Simulation summary

When an ordered alloy with As on 1 of 32 Si sites in Si (Fd-3m) (neutral Si31As cell of symmetry I-43m) is calculated with DFT (r2SCAN), the mean lattice constant a (of the host's cell) is 5.440 Å and the volume change per As atom (from the pure host) is 0.0 Å³.

We ran RPBE on an ordered alloy with Y on 1 of 8 Ga sites in GaAs (F-43m) (neutral Ga7YAs8 cell of symmetry F-43m) and found that its mean lattice constant a (of the host's cell) is 5.925 Å.

When an ordered alloy with Cd substituting for 1 of 8 Al atoms in AlN (#186) (wurtzite structure, neutral Al7CdN8 cell of symmetry P3m1) is calculated with DFT (PBEsol), the mean lattice constant a (of the host's cell) is 3.162 Å and the mean lattice constant c (of the host's cell) is 5.106 Å.